## AgIn2KSe4 (I-4)
WC results
remark: doubtful: it includes the strain energy of another functional's geometry
mixing energy relative to AgInSe2 and KInSe2 in the I-42d structure: 58.82 meV atom⁻¹